First-principles data

Within GGA-PBEsol, NbCo2B2(010) surface (space group Cmc21, #36) (4.7 Å film) is found to have an E_vac − E_F of 4.65 eV.
The point defect S_B in ZrFe3B2 (space group P6/mmm, #191) (1 in 12) was studied in MACE-MPA-0 (machine-learned potential) (remark: doubtful: it relaxed to a cell whose proportions differ from the given one's by over 8%), where its ΔE_sub equals 0.36 eV.
Within r²SCAN, the (001) surface of Pt4Cu5Al (space group P-1) (11.5 Å film) is found to have an E_vac − E_F of 5.01 eV.
The point defect Si_C (5-fold site) in ordered Cs0.5Na0.5C (space group Pbcm, #57) (1 in 16) was studied in DD-RSH-CAM, where its theoretical largest energy gap near the Fermi level equals 5.148 eV and its theoretical electronic gap between occupied and empty levels equals 5.148 eV.